DFT results

Formula & Space group & Theory & Result \\
\hline
monoclinic YAl$_{2}$InN$_{4}$ & C2/m & PBEsol & mean interatomic distance between aluminum and its 6 nearest neighbouring atoms 2.112 Å \\
monoclinic WAlO$_{4}$ & C2/m & HSE06 & mean interatomic distance between aluminum and its 6 nearest neighbouring atoms 1.902 Å \\
ScAlGa2Nb4O16 & P1 & r2SCAN & mean interatomic distance between aluminum and its 6 nearest neighbouring atoms 1.937 Å \\
monoclinic ordered ScTiNi$_{4}$Al$_{0.5}$Ga$_{1.5}$ & Cm & r2SCAN & mean interatomic distance between aluminum and its 6 nearest neighbouring atoms 2.405 Å; mean interatomic distance between gallium and its 6 nearest neighbouring atoms 2.409 Å \\
monoclinic Al$_{3}$GaSe$_{3}$S$_{2}$ & Cm & r2SCAN & mean interatomic distance between aluminum and its 6 nearest neighbouring atoms 2.582 Å; mean interatomic distance between gallium and its 6 nearest neighbouring atoms 2.701 Å \\
triclinic ordered LaAl$_{0.75}$Ga$_{0.25}$O$_{3}$ & P$\bar{1}$ & PBEsol & mean interatomic distance between aluminum and its 6 nearest neighbouring atoms 1.904 Å \\
monoclinic YAl$_{5}$N$_{6}$ & P2/m & PBEsol & mean interatomic distance between aluminum and its 6 nearest neighbouring atoms 2.083 Å \\